Computed values

Compound & Space group & Method & N(E) within ~0.2 eV of E$_F$ [states/eV per atom] \\
\hline
Mo$_2$WTaN$_4$ & Pmm2 & vdW-DF-cx & 0.459 \\